First-principles data

DFT-r2SCAN run on In₄GaTe₄Se (space group Imm2, No. 44), (100) slab, 6.4-Å-thick slab finished: work function Φ = 4.7 eV
DFT-r2SCAN run on ω-titanium, (101̄1) slab, 15.9-Å-thick slab finished: work function Φ = 4.0 eV [measured: Ti (hcp, P63/mmc): work function = 4.17 eV (298.15 K)]
SCAN+rVV10 run on CaIr₂Sn₂ (space group P4/nmm, No. 129), (110) slab, 4.4-Å-thick slab finished: work function Φ = 3.9 eV
HSE12s run on magnesium tetraboride (space group Pnma, No. 62), (001) slab, 3.7-Å-thick slab (remark: doubtful) finished: work function Φ = 3.9 eV